Computed values

| crystal | symmetry | functional | result | experiment |
|---|---|---|---|---|
| C10H12S3 | C2/m | r2SCAN+rVV10 shifted to the HSE06 gap | long-wavelength index of refraction 2.12; optical dielectric constant 4.51; RI at 589 nm 2.38; static electronic birefringence 0.939; birefringence at a wavelength of 589 nm 1.437; optical absorption edge at 1 μm⁻¹ (direct transitions only) 2.74 eV | - |
| HoSbBr₆ | C2, no. 5 | r2SCAN+rVV10 shifted to the HSE06 gap | long-wavelength index of refraction 2.14; optical dielectric constant 4.58; RI at 589 nm 2.26; static electronic birefringence 0.064; birefringence at a wavelength of 589 nm 0.078; Vd 13 | - |
| yttrium monobromide | R-3m, no. 166 | r2SCAN+rVV10 shifted to the HSE06 gap | long-wavelength index of refraction 3.11; optical dielectric constant 9.64; RI at 589 nm 3.81; static electronic birefringence 0.389; birefringence at a wavelength of 589 nm 1.542; optical absorption edge at 1 μm⁻¹ (direct transitions only) 1.20 eV | - |
| C₁₄H₁₃NO₆ | P-1, no. 2 | r2SCAN+rVV10 shifted to the HSE06 gap | long-wavelength index of refraction 1.80; optical dielectric constant 3.25; RI at 589 nm 1.89; static electronic birefringence 0.376; birefringence at a wavelength of 589 nm 0.376; optical absorption edge at 1 μm⁻¹ (direct transitions only) 2.48 eV | - |
| Pb4Zn2Si3O11(SO4) | P21 | r2SCAN shifted to the HSE06 gap with spin–orbit coupling | long-wavelength index of refraction 1.90; optical dielectric constant 3.61; RI at 589 nm 1.94; static electronic birefringence 0.007; birefringence at a wavelength of 589 nm 0.006; Vd 30 | refractive index = 1.903 (queitite, at 589 nm, greatest principal value) |
| C₁₂H₁₅Cl₂O₄P | P2₁, no. 4 | r2SCAN+rVV10 shifted to the HSE06 gap | long-wavelength index of refraction 1.67; optical dielectric constant 2.80; RI at 589 nm 1.70; static electronic birefringence 0.099; birefringence at a wavelength of 589 nm 0.110; Vd 33 | - |
| Zn₃I₂Cl₄ | P-4m2, no. 115 | r2SCAN+rVV10 shifted to the HSE06 gap | long-wavelength index of refraction 1.92; optical dielectric constant 3.70; RI at 589 nm 1.97; static electronic birefringence 0.004; birefringence at a wavelength of 589 nm 0.003; Vd 26 | - |
| TaIrCuAl | F-43m | r2SCAN shifted to the HSE06 gap | long-wavelength index of refraction 4.60; optical dielectric constant 21.2; RI at 589 nm 5.75; optical absorption edge at 1 μm⁻¹ (direct transitions only) 1.69 eV; calculated energy difference ΔE (absorption onset minus band gap) 0.95 eV; optical absorption edge at 10 μm⁻¹ (direct transitions only) 1.72 eV | - |